First-principles data

We ran DFT (r2SCAN) on NiCr2Se2S2 [C2/m] and found that its volume per atom is 17.8 Å³/atom.
When PbGe$_{2}$S$_{3}$ [#40] is calculated with hybrid DFT (HSE06), the computed E$_{g}$^dir is 1.27 eV.